| compound | symmetry | case | functional | remark | calculated band-gap energy [eV] |
|---|---|---|---|---|---|
| Hg2Cd4S3Se3 | P3m1, no. 156 | at 3 GPa | SCAN0 | - | 1.83 |
| Pb3Si3N8 | P-6, no. 174 | +0.8% biaxial strain in the (0001) plane | DFT-PBEsol | doubtful: the gap is so narrow that the bands may be crossed or inverted | 0.02 |
| Si2C3 | C2/m, no. 12 | +2% uniaxial strain along [100] | GFN1-xTB (tight binding) | - | 1.26 |
| strontium zirconate | R3c, no. 161 | on the lattice of SrTiO3 | MS-B86bl | doubtful | 4.44 |